Computed values

[GGA-PBEsol] (100) orthorhombic CdGaNO surface [No. 29], 11.6 Å film: electron affinity = 4.74 eV
[GGA-PBEsol] (100) tetragonal In₂TeS₄ surface [No. 87], 7.3 Å film: electron affinity = 4.20 eV
[rev-vdW-DF2] kermesite (Sb₂OS₂) [No. 2], atomically thin sheet, 2 layers: electron affinity = 3.95 eV
[r²SCAN+SOC] trigonal Nb₃VN₄ (niobium vanadium nitride) [No. 156], (112̄0) surface, 4.7 Å film: electron affinity = 3.44 eV
[r²SCAN+rVV10] orthorhombic HfNAt [No. 59], atomically thin sheet, 1 layer: electron affinity = 3.72 eV
[GGA-PBEsol] (100) orthorhombic In₄AlP₄Sb surface [No. 44], 8.4 Å film: electron affinity = 4.05 eV
[r2SCAN meta-GGA] (001) tetragonal Rb₂K₂OBr₂ surface [No. 139], 8.6 Å film: electron affinity = 0.86 eV
[r²SCAN+rVV10] (100) tetragonal ordered AlP₀.₈Sb₀.₂ surface [No. 82], 8.8 Å film: electron affinity = 4.49 eV
[GGA-PBEsol] (010) orthorhombic BaTeI surface [No. 71], 16.2 Å film: electron affinity = 3.83 eV
[r2SCAN meta-GGA] monoclinic SrTa₂O₆ (strontium tantalum oxide) [No. 12], (010) surface, 3.9 Å film: electron affinity = 3.44 eV
[vdW-DF-C09] trigonal SrAg₂Te₂ (strontium silver telluride) [No. 164], (112̄0) surface, 13.9 Å film: electron affinity = 3.13 eV
[r²SCAN+rVV10] monoclinic AlNbO₄ (aluminum niobium oxide) [No. 15], (010) surface, 10.1 Å film: electron affinity = 4.02 eV